DFT results

According to DFT (PBEsol), the Cd2HgSSe2(010) surface in No. 36 (3.7-Å-thick slab) has an ionization potential of 5.5 eV.